Li4Cr3Ti2V3O16 in P1 | r2SCAN+U | theoretical minimum direct band gap 0.94 eV
RaCaSi in P4/nmm | HSE06 | theoretical minimum direct band gap 0.49 eV | theoretical energy gap including spin-orbit interaction 0.43 eV | theoretical minimum direct band gap with spin-orbit coupling 0.43 eV
NaRa4B3N6 in Im-3m | HSE06 | theoretical minimum direct band gap 3.73 eV | theoretical energy gap including spin-orbit interaction 2.27 eV | theoretical minimum direct band gap with spin-orbit coupling 3.52 eV
Zn2Co3O8 in P-1 | HSE06 | theoretical minimum direct band gap 2.17 eV
Cs2NaAu3F12 in R-3 | HSE06 | theoretical minimum direct band gap 4.78 eV | theoretical energy gap including spin-orbit interaction 4.63 eV | theoretical minimum direct band gap with spin-orbit coupling 4.67 eV
CsCeTe2 in R-3m | r2SCAN+rVV10 | theoretical minimum direct band gap 1.01 eV | theoretical energy gap including spin-orbit interaction 0.93 eV
Ba11W4O23 in P1 | HSE06 | theoretical minimum direct band gap 4.59 eV | theoretical energy gap including spin-orbit interaction 4.55 eV | theoretical minimum direct band gap with spin-orbit coupling 4.55 eV
HgCd2Se3 in Cc | HSE06 | theoretical minimum direct band gap 0.93 eV | theoretical energy gap including spin-orbit interaction 0.81 eV | theoretical minimum direct band gap with spin-orbit coupling 0.81 eV